r2SCAN predicts that a neutral Al monovacancy (VAl) (4-fold site) in Al3CuPt4Sr2 in P-4m2, #115 (30-atom supercell) has an electronic density of states near the Fermi level (within about 0.4 eV) of 0.384 states/eV per atom. PBEsol predicts that NiCoSi4 in Pmmn, #59 has an electronic density of states near the Fermi level (within about 0.4 eV) of 0.195 states/eV per atom. vdW-DF-cx gives CrRh2Ni5 in Pbam an electronic density of states near the Fermi level (within about 0.4 eV) of 1.512 states/eV per atom. r2SCAN gives a Cd-on-Bi substitution (CdBi) in USbBi in P4/nmm, #129 (sublattice concentration 1/8) (remark: doubtful: the cells may be in different spin or electronic states, so their differences needn't come from the stated change) an electronic density of states near the Fermi level (within about 0.4 eV) of 0.749 states/eV per atom, a net μ_spin per cell of 0.034 Bohr magnetons and a highest spin moment of any atom of 2.364 Bohr magnetons. r2SCAN gives an Au-on-Pt substitution (AuPt) (10-fold site) in orthorhombic Pt3Si (doped with 4.17% gold) an electronic density of states near the Fermi level (within about 0.4 eV) of 0.307 states/eV per atom. PBEsol predicts that a neutral Ru monovacancy (VRu) (next to 12 Mn, 3 Nb and 1 Ru) in Ru3Mn8Nb in P3m1, #156 (36-atom supercell) has an electronic density of states near the Fermi level (within about 0.4 eV) of 1.161 states/eV per atom. r2SCAN+D3(BJ) predicts that 1T-VSe2 has an electronic density of states near the Fermi level (within about 0.4 eV) of 0.589 states/eV per atom, a spin polarization near the Fermi level of 79.30 % and a highest spin moment of any atom of 1.371 Bohr magnetons. HISS predicts that a Nb-on-Zr substitution (NbZr) (site 3 of 3) in Zr6Hf2CN7 in P-1, #2 (sublattice concentration 1/12) has an electronic density of states near the Fermi level (within about 0.4 eV) of 0.236 states/eV per atom. mTASK gives a neutral Pd-on-Si antisite defect (PdSi) (next to 1 Ir, 4 Ni and 4 Pd) in Ni2PdIrSi2 in P4mm, #99 (24-atom supercell) an electronic density of states near the Fermi level (within about 0.4 eV) of 0.584 states/eV per atom. PBEsol predicts that PtTe in P63/mmc has an electronic density of states near the Fermi level (within about 0.4 eV) of 0.545 states/eV per atom. MGGAC gives a neutral In-on-Si antisite in Ca5InSi2 in Fmmm (32-atom cell) (remark: doubtful: the average over energy may be far from the value at the Fermi level itself, and can even change the other way) an electronic density of states near the Fermi level (within about 0.4 eV) of 0.552 states/eV per atom. PBEsol gives a neutral In monovacancy (VIn) (6-fold site) in ordered In2.5Ga0.5S4 in I-4, #82 (28-atom supercell) an electronic density of states near the Fermi level (within about 0.4 eV) of 0.129 states/eV per atom. r2SCAN predicts that a Sr-on-Ca substitution (SrCa) in GaNi3Ca2Si4 in P-4m2, #115 (sublattice concentration 1/8) has an electronic density of states near the Fermi level (within about 0.4 eV) of 0.383 states/eV per atom. r2SCAN+SOC gives a neutral O interstitial (O_i) in Y3O in P6_322, #182 (24-atom supercell) an electronic density of states near the Fermi level (within about 0.4 eV) of 1.024 states/eV per atom. r2SCAN predicts that a vanadium-on-Ta substitution in Ta2N in P-31m, #162 (sublattice concentration 1/18) has an electronic density of states near the Fermi level (within about 0.4 eV) of 0.372 states/eV per atom. PBEsol gives a Hf-on-Nb substitution (HfNb) in Mo5Nb4 in I4/mmm, #139 (sublattice concentration 1/12) an electronic density of states near the Fermi level (within about 0.4 eV) of 0.622 states/eV per atom.